We ran r2SCAN+D3 on MgZn(OH)4 (Pm) and found that its D$_{calc}$ is 3.35 g/cm^3. When Au$_{4}$TeI$_{2}$ (C2/m) is calculated with r2SCAN+D4, the D$_{calc}$ is 8.84 g/cm^3 and the formation energy with respect to competing phases is 34 meV per atom. We ran DFT-r2SCAN on InNbO$_{4}$ (Pnc2) and found that its D$_{calc}$ is 6.19 g/cm^3, its formation energy with respect to competing phases is 24 meV per atom and its cohesive energy of the solid is 5.85 eV/atom. We ran DFT-r2SCAN on Li$_{4}$Ag$_{2}$F$_{11}$ (P1) and found that its D$_{calc}$ is 3.71 g/cm^3 and its cohesive energy of the solid is 3.31 eV/atom. When BeAlB (P-3m1) is calculated with DFT-r2SCAN, the D$_{calc}$ is 2.55 g/cm^3, the formation energy with respect to competing phases is 29 meV per atom, the cohesive energy of the solid is 4.59 eV/atom and the N(E$_{F}$) is 0.07 per eV per atom. We ran DFT-r2SCAN on Li$_{2}$CaMo$_{2}$N$_{4}$ (R-3m) and found that its D$_{calc}$ is 5.68 g/cm^3 and its cohesive energy of the solid is 4.88 eV/atom. When V7Ni2Sb8 (Cm) is calculated with DFT-r2SCAN, the D$_{calc}$ is 7.11 g/cm^3, the formation energy with respect to competing phases is 72 meV per atom, the cohesive energy of the solid is 3.87 eV/atom and the N(E$_{F}$) is 0.54 per eV per atom. We ran DFT-r2SCAN on Ta2Ni3 (P4/mmm) and found that its D$_{calc}$ is 13.29 g/cm^3, its formation energy with respect to competing phases is 23 meV per atom, its cohesive energy of the solid is 6.26 eV/atom and its N(E$_{F}$) is 0.44 per eV per atom. When Ba$_{2}$HfTiO$_{6}$ (P4mm) is calculated with DFT-r2SCAN, the D$_{calc}$ is 7.18 g/cm^3, the formation energy with respect to competing phases is 2 meV per atom and the cohesive energy of the solid is 6.75 eV/atom. We ran r2SCAN+rVV10 on La$_{2}$Bi$_{2}$Th$_{3}$O$_{12}$ (I4/mmm) (non-spin-polarized) and found that its D$_{calc}$ is 8.78 g/cm^3 and its cohesive energy of the solid is 6.86 eV/atom. We ran DFT-PBE on AgAlSi$_{2}$S$_{6}$ (P4$_{2}$/m) and found that its D$_{calc}$ is 2.58 g/cm^3 and its cohesive energy of the solid is 4.03 eV/atom. When TaIrBe (Pnma) is calculated with DFT-PBE, the D$_{calc}$ is 15.66 g/cm^3, the formation energy with respect to competing phases is -70 meV per atom, the cohesive energy of the solid is 6.97 eV/atom and the N(E$_{F}$) is 0.53 per eV per atom. When CdPbPo2 (P212121) is calculated with r2SCAN+rVV10, the D$_{calc}$ is 8.70 g/cm^3 and the cohesive energy of the solid is 2.59 eV/atom. When Cu$_{4}$O$_{5}$ (C2/c) is calculated with DFT-r2SCAN, the D$_{calc}$ is 5.81 g/cm^3, the formation energy with respect to competing phases is 76 meV per atom and the cohesive energy of the solid is 3.92 eV/atom. When FeClF$_{2}$ (I4$_{1}$/amd) is calculated with r2SCAN+U, the D$_{calc}$ is 2.71 g/cm^3 and the formation energy with respect to competing phases is 27 meV per atom. When MnOsAl (P-1) is calculated with DFT-r2SCAN, the D$_{calc}$ is 11.08 g/cm^3, the cohesive energy of the solid is 5.34 eV/atom and the N(E$_{F}$) is 0.287 per eV per atom. We ran DFT-r2SCAN on Mn$_{3}$Ru$_{3}$AlAs$_{2}$ (P-62m) and found that its D$_{calc}$ is 8.19 g/cm^3, its cohesive energy of the solid is 4.62 eV/atom and its N(E$_{F}$) is 0.52 per eV per atom. When LaPdAsO (P4/nmm) is calculated with DFT-PBE, the D$_{calc}$ is 7.37 g/cm^3, the cohesive energy of the solid is 5.40 eV/atom and the N(E$_{F}$) is 0.40 per eV per atom. We ran DFT-r2SCAN on Ba$_{2}$BeF$_{6}$ (C2/c) and found that its D$_{calc}$ is 4.62 g/cm^3, its formation energy with respect to competing phases is 24 meV per atom and its cohesive energy of the solid is 5.46 eV/atom. When HgMn$_{3}$O$_{6}$ (P2/m) is calculated with r2SCAN+U, the D$_{calc}$ is 6.03 g/cm^3, the formation energy with respect to competing phases is 69 meV per atom and the N(E$_{F}$) is 0.06 per eV per atom. We ran r2SCAN+rVV10 on CrS (P4$_{2}$/mmc) and found that its D$_{calc}$ is 3.51 g/cm^3 and its cohesive energy of the solid is 4.18 eV/atom. Measurements on CrS (phase not stated) find a density of 4.091 g/cm³ (x-ray) and a cohesive energy of 824 kJ/mol (heats of formation). When RuBeP (F-43m) is calculated with DFT-r2SCAN, the D$_{calc}$ is 5.95 g/cm^3, the cohesive energy of the solid is 4.62 eV/atom and the N(E$_{F}$) is 0.50 per eV per atom. When Ca$_{2}$PtAu (Fm-3m) is calculated with DFT-r2SCAN, the D$_{calc}$ is 8.86 g/cm^3, the cohesive energy of the solid is 4.21 eV/atom and the N(E$_{F}$) is 0.51 per eV per atom. When Mn$_{2}$TlSbTe (P3m1) is calculated with DFT-r2SCAN, the D$_{calc}$ is 6.26 g/cm^3, the formation energy with respect to competing phases is 27 meV per atom and the cohesive energy of the solid is 2.99 eV/atom.